Computed values

With r²SCAN, we obtain for a neutral O vacancy defect in Sc2Zr8O19 in P-4m2 (oxygen-rich environment) an energy of formation of 3.80 eV. With r²SCAN, we obtain for Ca3Mg7Sn4 in C2/m a magnetization M of 0.00 μ_B/atom.